DFT results

r2SCAN run on Ga1 In5 Sn1 [Imma] finished: interband contribution to ε_2 at 0.5 eV = 303, interband contribution to ε_2 at 0.75 eV = 146, interband contribution to ε_2 at 1 eV = 80, interband contribution to ε_2 at 1.25 eV = 52, interband contribution to ε_2 at 1.5 eV = 34, interband contribution to ε_2 at 2 eV = 17
r2SCAN+rVV10 run on Ge1 Sb4 Se4 [P-3m1] finished: interband contribution to ε_2 at 3 eV = 25, interband contribution to ε_2 at 5 eV = 5.0
r2SCAN run on YTiB4 [P6/mmm] finished: interband contribution to ε_2 at 0.5 eV = 11, interband contribution to ε_2 at 0.75 eV = 2.7, interband contribution to ε_2 at 1 eV = 4.9, interband contribution to ε_2 at 1.25 eV = 9.5, interband contribution to ε_2 at 1.5 eV = 12, interband contribution to ε_2 at 2 eV = 14
r2SCAN run on Hf2 N1 Pd1 Ti1 [P4/mmm] finished: interband contribution to ε_2 at 0.5 eV = 27, interband contribution to ε_2 at 0.75 eV = 26, interband contribution to ε_2 at 1 eV = 24, interband contribution to ε_2 at 1.25 eV = 23, interband contribution to ε_2 at 1.5 eV = 22, interband contribution to ε_2 at 2 eV = 17
r2SCAN run on Sc2MgHf2 [P-3m1] finished: interband contribution to ε_2 at 0.5 eV = 85, interband contribution to ε_2 at 0.75 eV = 48, interband contribution to ε_2 at 1 eV = 45, interband contribution to ε_2 at 1.25 eV = 31, interband contribution to ε_2 at 1.5 eV = 23, interband contribution to ε_2 at 2 eV = 20
r2SCAN run on NbV2W [Fm-3m] finished: interband contribution to ε_2 at 3 eV = 22, interband contribution to ε_2 at 5 eV = 20
r2SCAN+rVV10 run on Co1 Pt2 Se6 [C2/m] finished: interband contribution to ε_2 at 3 eV = 15, interband contribution to ε_2 at 5 eV = 4.4
r2SCAN run on Al3 Ir1 Ni1 Rh1 Zr3 [P-6] finished: interband contribution to ε_2 at 0.5 eV = 54, interband contribution to ε_2 at 0.75 eV = 24, interband contribution to ε_2 at 1 eV = 26, interband contribution to ε_2 at 1.25 eV = 36, interband contribution to ε_2 at 1.5 eV = 35, interband contribution to ε_2 at 2 eV = 25
r2SCAN run on SrAu6Ga2 [C2/m] finished: interband contribution to ε_2 at 3 eV = 7.8, interband contribution to ε_2 at 5 eV = 4.8
r2SCAN run on Au1 Rh2 Ta2 [P4/mbm] finished: interband contribution to ε_2 at 3 eV = 20, interband contribution to ε_2 at 5 eV = 16
r2SCAN+rVV10 run on Sc1 Te3 Zr1 [C2/m] finished: interband contribution to ε_2 at 0.5 eV = 12, interband contribution to ε_2 at 0.75 eV = 6.2, interband contribution to ε_2 at 1 eV = 6.4, interband contribution to ε_2 at 1.25 eV = 5.6, interband contribution to ε_2 at 1.5 eV = 7.1, interband contribution to ε_2 at 2 eV = 12
r2SCAN run on Cu1 Ga2 Ni2 [P4/mbm] finished: interband contribution to ε_2 at 3 eV = 11, interband contribution to ε_2 at 5 eV = 11
r2SCAN+rVV10 run on P1 Te1 Zr1 [P4/nmm] finished: interband contribution to ε_2 at 3 eV = 17, interband contribution to ε_2 at 5 eV = 12
r2SCAN run on Al2 Ga1 Rh1 [Cmcm] finished: interband contribution to ε_2 at 0.5 eV = 34, interband contribution to ε_2 at 0.75 eV = 22, interband contribution to ε_2 at 1 eV = 21, interband contribution to ε_2 at 1.25 eV = 27, interband contribution to ε_2 at 1.5 eV = 27, interband contribution to ε_2 at 2 eV = 22
r2SCAN run on Ba2SbO4 [I4/mmm] finished: interband contribution to ε_2 at 0.5 eV = 0.00, interband contribution to ε_2 at 0.75 eV = 0.00, interband contribution to ε_2 at 1 eV = 0.00, interband contribution to ε_2 at 1.25 eV = 0.00, interband contribution to ε_2 at 1.5 eV = 0.00, interband contribution to ε_2 at 2 eV = 0.00
r2SCAN+rVV10 run on Ni2 Se1 Ta1 Te1 [Pnma] finished: interband contribution to ε_2 at 0.5 eV = 5.0, interband contribution to ε_2 at 0.75 eV = 7.7, interband contribution to ε_2 at 1 eV = 13, interband contribution to ε_2 at 1.25 eV = 15, interband contribution to ε_2 at 1.5 eV = 20, interband contribution to ε_2 at 2 eV = 17
r2SCAN run on Ag5 Mg2 Sn2 [Amm2] finished: interband contribution to ε_2 at 0.5 eV = 49, interband contribution to ε_2 at 0.75 eV = 51, interband contribution to ε_2 at 1 eV = 46, interband contribution to ε_2 at 1.25 eV = 41, interband contribution to ε_2 at 1.5 eV = 35, interband contribution to ε_2 at 2 eV = 22
r2SCAN run on Hf1 In3 Mg2 [Cmmm] finished: interband contribution to ε_2 at 0.5 eV = 32, interband contribution to ε_2 at 0.75 eV = 27, interband contribution to ε_2 at 1 eV = 28, interband contribution to ε_2 at 1.25 eV = 42, interband contribution to ε_2 at 1.5 eV = 38, interband contribution to ε_2 at 2 eV = 31
r2SCAN run on Ru1 Zn3 Zr2 [R-3m] finished: interband contribution to ε_2 at 3 eV = 13, interband contribution to ε_2 at 5 eV = 6.2
r2SCAN run on Ga4 Ir1 Ni1 Y2 [Amm2] finished: interband contribution to ε_2 at 3 eV = 13, interband contribution to ε_2 at 5 eV = 9.1
r2SCAN run on Au1 Cu2 Ga1 [Pmmn] finished: interband contribution to ε_2 at 0.5 eV = 76, interband contribution to ε_2 at 0.75 eV = 37, interband contribution to ε_2 at 1 eV = 25, interband contribution to ε_2 at 1.25 eV = 17, interband contribution to ε_2 at 1.5 eV = 11, interband contribution to ε_2 at 2 eV = 8.4
r2SCAN run on Al1 Ni4 P1 Pd1 [P4/mmm] finished: interband contribution to ε_2 at 0.5 eV = 22, interband contribution to ε_2 at 0.75 eV = 39, interband contribution to ε_2 at 1 eV = 64, interband contribution to ε_2 at 1.25 eV = 44, interband contribution to ε_2 at 1.5 eV = 33, interband contribution to ε_2 at 2 eV = 24
r2SCAN run on Ag1 Au1 In1 Zr1 [F-43m] finished: interband contribution to ε_2 at 0.5 eV = 6.3, interband contribution to ε_2 at 0.75 eV = 12, interband contribution to ε_2 at 1 eV = 14, interband contribution to ε_2 at 1.25 eV = 18, interband contribution to ε_2 at 1.5 eV = 21, interband contribution to ε_2 at 2 eV = 18
r2SCAN+rVV10 run on CoIrTe4 [P2/m] finished: interband contribution to ε_2 at 0.5 eV = 37, interband contribution to ε_2 at 0.75 eV = 25, interband contribution to ε_2 at 1 eV = 24, interband contribution to ε_2 at 1.25 eV = 20, interband contribution to ε_2 at 1.5 eV = 18, interband contribution to ε_2 at 2 eV = 18